Computed values

At the r2SCAN-D4/SMD//B3LYP-D4 level, the oxidation of the Si-H bond in the SiGe cluster model Si(GeH$_{3}$)$_{2}$(OH)-H by aqueous peracetic acid (3 further explicit waters, etchant at 1 mol/L, multistep oxidation) (remark: this method missed its lab check; the change with temperature is unreliable) shows a log10(k$_{Eyring}$/s⁻¹) per bond at 80 °C with 1 mol/L etchant of 2.7.
According to r2SCAN, an O atom (bonded to 1 In, 2 Ga and 1 Zn; 3.13 Å from the defect) at interstitial H (charge -1; as a hydroxyl; nearest metals Zn at 2.3 Å, Zn at 2.6 Å, In at 2.9 Å, In at 3.0 Å and In at 3.3 Å) in low-density a-InGaZnO$_{4}$ (ρ = 5.24 g/cm³) (remark: such values missed their lab check; a learned potential made the glass; metals trap two of the electrons, and in HSE06 such forms are almost never as stable as charge +1) has a nuclear quadrupole coupling constant C_Q of ¹⁷O of 1.23 MHz and a η$_{Q}$ of 0.89.
According to HSE06 on r2SCAN geometries, an O atom (bonded to 2 Ga and 1 Zn; 3.24 Å from the defect) at an O vacancy holding one H (charge +1; as H on metal; the missing O was bonded to 1 In, 1 Ga and 1 Zn; nearest metals Zn at 1.8 Å, In at 2.2 Å, Ga at 2.7 Å, Zn at 3.3 Å and Zn at 3.7 Å) in non-crystalline In–Ga–Zn oxide with [In]:[Ga]:[Zn] = 1:3:2 (remark: such values missed their lab check; a learned potential made the glass) has a nuclear quadrupole coupling constant C_Q of ¹⁷O of 5.00 MHz.
At the HISS level, a Ga$_{Hf}$ center in ordered Hf$_{0.5}$Zr$_{0.5}$O$_{2}$ in Pc, No. 7 (net spin 0 μB at charge -1 and 1 μB at charge -2) (remark: one charge is never the lowest (negative U); from an extrapolated curve; such values missed their lab check) shows an E$_{rel}$ (q = -2, from the q = -1 geometry) of 1.36 eV and a HR factor, q = -2, starting at the q = -1 geometry of 40.
According to scalar-relativistic LDA, a two-atom system of uncharged S and Tl in free space (lowest electronic state found, classical scattering by the repulsive part of the potential, by centre-of-mass energy) (remark: not checked against measurements) has a MTCS at 100 eV of 4.28 Å², a MTCS at 300 eV of 2.67 Å², a MTCS at 1000 eV of 1.46 Å² and a MTCS at 3000 eV of 0.741 Å².
According to r2SCAN+rVV10, the reaction O-H* + AlMe2(OiPr) → O-AlMe(OiPr)* + CH4 (first ligand exchange) on hydroxylated monoclinic HfO2(-111), with 2.3 terminal OH and 2.3 bridging OH per nm² (1.31 nm² cell) (remark: this method missed its lab check on barriers) has an activation energy from the adsorbed state of 0.66 eV, a relative energy of the TS (separated reactants = 0) of -2.72 eV and a back-reaction barrier from the surface-bound products of 1.88 eV.
At the r2SCAN+rVV10 level, Ti:Hf$_{0.5}$Zr$_{0.5}$O$_{2}$ in the antipolar Pbca phase, 6.25 cation% Ti (clamped to the polar phase's (111) plane at -3% biaxial strain, in its own lowest orientation, one quasi-random Hf15Zr15Ti2O64 cell) (remark: not checked against measurements) shows a shortest lattice parameter of the pseudocubic cell of 4.955 Å, an intermediate pseudo-cubic cell parameter of 4.992 Å and a pseudocubic long-axis length of 5.169 Å.
At the BEEF-vdW on rev-vdW-DF2 geometries level, an ordered monolayer of the amine C6H7N (R-NH2 → RNH2*, R = phenyl) on bare (0001)-oriented ruthenium surface (3.17 molecules per nm², 1 per cell) (remark: not checked against measurements) shows a SAM formation energy per molecule vs the unfunctionalized surface and gas-phase precursor (negative if exothermic) of -0.87 eV and a work function of the bare surface of 5.23 eV.
According to r2SCAN+rVV10, bis(acetylacetonato)dioxomolybdenum adsorbed on amorphous TiO2 with 4.1 OH per nm² (1.46 nm² cell) (remark: a lower, reacted state exists; one patch of a glass that a learned potential made) has a change in surface dipole moment per simulation cell upon adsorption (positive when its positive end faces outward) of 1.30 e Å, a zero-point energy correction to the adsorption energy of 0.06 eV and a harmonic ΔS of adsorption at 250 °C and 1 bar of -242 J/(mol K).
At the transition-state theory on r2SCAN+rVV10 level, the reaction O-H* + BCl3 → O-BCl2* + HCl (first ligand exchange) on amorphous SiO$_{2}$ with 4.1×10¹⁴ OH/cm² (1.45 nm² cell) (remark: this method missed its lab check on barriers; one patch of a glass that a learned potential made) shows a log10 k$_{ads}$→TS (k in s⁻¹) at 100 °C of 9.3, a log10 k$_{ads}$→TS (k in s⁻¹) at 200 °C of 10.1, a log10 k$_{ads}$→TS (k in s⁻¹) at 300 °C of 10.6 and a log10 k$_{ads}$→TS (k in s⁻¹) at 400 °C of 10.9.
At the HSE06 level, a Zn$_{Si}$ center in sinoite (disilicon dinitride oxide) (charge -1, spin 1/2, about C1 symmetry, nucleus: O with 2 Si at 1.62 to 1.63 Å, 2.71 Å from the atom with the most spin) shows an isotropic hyperfine parameter a for ¹⁷O of -4.47 MHz, an anisotropic part b of the ¹⁷O hyperfine interaction (A∥ = a$_{iso}$ + 2b) of -4.34 MHz, an electric quadrupole interaction constant eQV_zz/h of O-17 of -5.41 MHz, a quadrupolar asymmetry parameter η$_{Q}$ of 0.19, a spin-up minus spin-down electron count in the atom's Voronoi cell of 0.022 electrons and a PAW-sphere s spin population of the atom of 0.001 electrons.
According to HSE06 on r2SCAN+rVV10 geometries, GdAlO$_{3}$ with the ilmenite structure (stress-free) (remark: not checked against measurements; the ilmenite-type cell's phonons weren't tested) has an energy relative to perovskite of 1022.8 meV per formula unit.
At the r2SCAN+rVV10 level, Ca-alloyed SrTiO$_{3}$ perovskite with 4 Ca on the Sr sublattice per 8 formula units (one quasi-random cell, (110) film clamped to the lattice of SrRuO3, space group P1) (remark: not checked against measurements; functionals give different space groups; for one orientation of the dopants) shows a mean in-plane stress (positive for tension) of 4.2 GPa and a biaxial misfit strain (+ tensile, − compressive) of 1.09 %.
According to PBE0-D3(BJ)//ωB97X-D3(BJ), the gas-phase DI channel e⁻ + InFBr → 2e⁻ + InBr⁺ + F (remark: not checked against measurements) has a thermochemical threshold at 0 K of 11.87 eV.
At the transition-state theory on HSE06-D3(BJ)//r2SCAN+rVV10 level, the reaction SiCl4(g) → SiCl3* + Cl* (dissociative adsorption) at two neighbouring top atoms (bare Si and bare Si) on Si(111) surface with its remaining dangling bonds terminated by H (1.15 nm² cell) (remark: r2SCAN+rVV10 missed its lab check on barriers) shows a log10 k$_{ads}$→TS (k in s⁻¹) at 800 °C of 10.3 and a log10 k$_{ads}$→TS (k in s⁻¹) at 1000 °C of 10.6.
According to harmonic transition-state theory on rev-vdW-DF2, H$_{2}$O(a) + Cl(a) → HCl(a) + OH(a) on CoSi$_{2}$(111) (Si-terminated) (remark: this method missed its lab check on barriers; a lower minimum lies just before the saddle; no saddle was found on the path) has a log10 k$_{fwd}$ (s⁻¹ per site, unit coverages) at 200 °C of 11.5, a log10 k$_{fwd}$ (s⁻¹ per site, unit coverages) at 300 °C of 12.1 and a log10 k$_{fwd}$ (s⁻¹ per site, unit coverages) at 400 °C of 12.5.
At the DD-PBE0 on HSE06 geometries level, a C$_{O}$ center in alpha-aluminium oxide (charge 0, spin 1, about C2 symmetry, nucleus: O with 4 Al at 1.85 to 1.98 Å, 2.8 Å from the atom with the most spin, mean of 2 alike) shows an isotropic hyperfine parameter a for ¹⁷O of -7.35 MHz, an anisotropic part b of the ¹⁷O hyperfine interaction (A∥ = a$_{iso}$ + 2b) of -2.85 MHz, an electric quadrupole interaction constant eQV_zz/h of O-17 of 2.40 MHz and a spin-up minus spin-down electron count in the atom's Voronoi cell of 0.032 electrons.
According to r2SCAN, Rh on Si's site in zinc-blende SiGe in F-43m (an ordered alloy, in its lowest form at each charge) (remark: the same atoms are lower as another defect; the spin is unsure; not checked against measurements) has a V$_{rel}$ (q = -1, E$_{F}$ = VBM) of -1.8 Å³, a relaxation volume at charge -1, Fermi level at the bottom of the conduction band of 1.0 Å³, a minimum dE_f/dε over defect orientations for biaxial tensile strain in the (001) plane, q = -1, E$_{F}$ at the VBM of -67 meV/%, a biaxial strain coefficient of the defect formation energy ((001) plane, tensile positive), highest value over all orientations, charge state -1, Fermi energy at the valence-band edge of 53 meV/%, a lowest slope of formation energy vs. tensile strain among defect orientations, uniaxial stress along [110], charge -1, Fermi level at the valence band maximum of -120 meV/% and a formation energy change per unit tensile strain under [110] uniaxial stress, highest value over orientations, q = -1, E$_{F}$ at the valence band maximum of 55 meV/%.
According to RPBE//rev-vdW-DF2, Ni/NiSi$_{2}$(111) adlayer system with atomic Ni on the Si termination (1.15 nm² cell) (remark: not checked against measurements; the surface itself rearranges) has an average formation energy per adsorbate with respect to solid Ni, 13.0 adsorbates/nm² of -0.35 eV, an average formation energy per adsorbate with respect to solid Ni, 15.6 adsorbates/nm² of -0.36 eV, an average formation energy per adsorbate with respect to solid Ni, 16.5 adsorbates/nm² of -0.31 eV and an average formation energy per adsorbate with respect to solid Ni, 18.2 adsorbates/nm² of -0.23 eV.
At the HSE06 + Boltzmann transport with a constant relaxation time level, Al$_{4}$Pt$_{4}$Ba$_{3}$ in Cmcm, No. 63 (r2SCAN structure, axes b < a < c) (remark: the same calculation in r2SCAN missed its lab check on Hall coefficients for a constant mean free path) shows a low-field Hall coefficient R$_{0}$ for H ∥ a at T = 295 K of -8.46 ×10⁻¹⁰ m³/C, an ordinary Hall coefficient R$_{0}$ at 295 K in a weak field parallel to b (negative for electron-like carriers) of -10.1 ×10⁻¹⁰ m³/C, an ordinary part of the weak-field Hall coefficient at 295 K for H//c (R$_{H}$ < 0 if electron-like) of 1.42 ×10⁻¹⁰ m³/C and an orientation-averaged normal Hall coefficient at 295 K (low field, negative for n-type conduction) of -5.71 ×10⁻¹⁰ m³/C.
At the scalar-relativistic ωB97M-V level, a two-atom system of uncharged N and I in free space (lowest electronic state found, head-on collision, by centre-of-mass energy) (remark: not checked against measurements) shows a classical turning point at 1000 eV of 0.4583 Å and a classical turning point at 3000 eV of 0.2922 Å.
According to optB88-vdW//rev-vdW-DF2, the reaction 2 RhCp(CO)2(g) + 11 AlH(CH3)2(g) → Rh2Al9(s) + 2 AlCp(g) + 5/2 C2H2(g) + 4 CO(g) + 2 H2(g) + 17 CH4(g) (remark: this method missed its lab check, putting depositions too far uphill) has a reaction energy (electronic) of -8.64 eV, a Gibbs free energy of reaction at 200 °C and 1 bar partial pressure of each gas of -13.91 eV, a Gibbs free energy of reaction at 300 °C and 1 bar partial pressure of each gas of -15.10 eV and a Gibbs free energy of reaction at 400 °C and 1 bar partial pressure of each gas of -16.23 eV.
At the B3LYP-D4/C-PCM level, the second transition state in the aqueous cleavage of the Ga-O bond of Ga(OH)2(H2O)-OZn(OH)(H2O)2 (a cluster model of an oxide of In, Ga, Zn or Sn, such as IGZO or ITO) by HF with H3O⁺ (3 further explicit waters, etchant at 1 mol/L, its parts already together, a path on which the metal first binds the new group; at this point: Ga-O breaks and H transfer) shows a Ga-O bond distance (bond to the leaving group) of 2.542 Å and an abs(ν$_{imag}$) of 165 cm⁻¹.
According to optB88-vdW//rev-vdW-DF2, the reaction CH$_{2}$C(a) → CHC(a) + H(a) on PtSi(011), Si termination, b < a < c axis convention (remark: not checked against measurements; the surface itself rearranges) has a reaction energy for separately adsorbed reactants and products of -0.20 eV.
According to r2SCAN+rVV10//rev-vdW-DF2, conversion of the ring species cyclo[CH(CH$_{2}$CH$_{3}$)CH$_{2}$CH$_{2}$CH$_{2}$CH$_{2}$]* to cyclo[C(CH$_{2}$CH$_{3}$)CH$_{2}$CH$_{2}$CH$_{2}$CH$_{2}$]* with release of H* onto Rh(211) (remark: the same calculation in rev-vdW-DF2 missed its lab check; the slab's lower magnetic state isn't used) has an E$_{TS}$ − E$_{IS}$, with the adsorbed reactant as initial state of 0.41 eV and an apparent activation barrier, referenced to the gas-phase reactant of -0.81 eV.
According to harmonic transition-state theory on r2SCAN+rVV10//rev-vdW-DF2, the reaction CH3NCCH* → CH2NCCH* + H* on Al/Co-terminated CoAl(110) (remark: the same calculation in rev-vdW-DF2 missed its lab check on barriers; the slab's lower magnetic state isn't used) has a base-10 logarithm of the forward reaction rate constant in s⁻¹ at 200 °C of 7.2, a base-10 logarithm of the forward reaction rate constant in s⁻¹ at 300 °C of 8.2, a base-10 logarithm of the forward reaction rate constant in s⁻¹ at 400 °C of 9.0 and a log10 of the reverse rate constant in s⁻¹ at 300 °C, per site at unit coverages of 4.3.
According to ωB97M-V/C-PCM//B3LYP-D4, the oxidative attack of H$_{2}$O$_{2}$ on the Si–Si bond of the SiGe model cluster Si(GeH$_{3}$)(SiH$_{3}$)(OH)-SiH$_{3}$ in aqueous solution (3 further explicit waters, etchant at 1 mol/L, multistep oxidation) (remark: this method missed its lab check) has a free energy of activation ΔG$_{act}$ (25 °C, max. rise from reactants or any prior minimum) of 113.5 kJ mol⁻¹ and a log10(k$_{Eyring}$/s⁻¹) per bond at 25 °C with 1 mol/L etchant of -7.1.
According to r2SCAN, an O atom (bonded to 1 In and 2 Ga; 2.85 Å from the defect) at an O vacancy (charge +2; the missing O was bonded to 4 Ga; nearest metals Ga at 2.1 Å, Ga at 2.1 Å, Ga at 2.1 Å, Ga at 2.2 Å and Ga at 3.3 Å) in a-In-Ga-O (cation ratio In:Ga = 1:2) (remark: such values missed their lab check; a learned potential made the glass; the sign means little, as η is near 1) has a nuclear quadrupole coupling constant C_Q of ¹⁷O of 4.74 MHz and a η$_{Q}$ of 0.94.
According to RPBE ΔSCF on r2SCAN+rVV10 geometries, a Si atom (in C3H9Si; bonded to 3 C, and to O of the surface) of reacted SiHMe3 (split into C3H9Si (on O) and H (on O)) on (2×2) phase of fcc-site O on Ir(111) at 1/4 ML coverage (coverage 0.98 per nm²) (remark: not checked against measurements; other products may be lower) has a core-level Si 2p3/2 binding-energy shift (relative to Si bonded to H and 3 C in gaseous SiHMe3, after adding the adsorbate-free surface's work function) of 0.38 eV.
At the r2SCAN+rVV10 level, wurtzite AlN with Be on 25% of the cation sites and Ge on 25% of the cation sites (stress-free, one quasi-random Al24Be12Ge12N48 cell) shows a (Z*$_{11}$ + Z*$_{22}$)/2 of N, mean, with axis 3 along c of -2.49 e and a mean Z*$_{zz}$ of N (z ∥ c) of -2.64 e.
At the harmonic transition-state theory on RPBE//rev-vdW-DF2 level, the reaction AlH(acac)* → AlH* + acac* on Al/Ir-terminated IrAl(110) (acac: acetylacetonate) (remark: the saddle has no imaginary mode on a rigid slab; the surface itself rearranges; the barrier may be far too high, as the path may not begin at the reactant's lowest pose) shows a log10 of the reverse rate constant in s⁻¹ at 300 °C, per site at unit coverages of 6.0.
At the harmonic transition-state theory on rev-vdW-DF2 level, the cleavage of adsorbed SiClF$_{3}$ into adsorbed SiF$_{3}$ and one Cl adatom on the Si-terminated (021) face of TiSi$_{2}$ in the C49 structure (lattice constants ordered a < c < b) (remark: this method missed its lab check on barriers; the saddle is mainly another motion than the bond's breaking) shows a base-10 logarithm of the forward reaction rate constant in s⁻¹ at 200 °C of 7.9, a base-10 logarithm of the forward reaction rate constant in s⁻¹ at 300 °C of 8.6, a base-10 logarithm of the forward reaction rate constant in s⁻¹ at 400 °C of 9.1, a log10 of the reverse rate constant in s⁻¹ at 300 °C, per site at unit coverages of -0.4 and a log10 of the reactive sticking coefficient at 300 °C of -5.3.